dissociative ionization of gaseous SrH by electron impact to form Sr⁺ + H + 2 e⁻ by CCSD(T)//ωB97X-D3(BJ) (remark: not checked against measurements) => thermodynamic energy threshold E_thr at 0 K 7.31 eV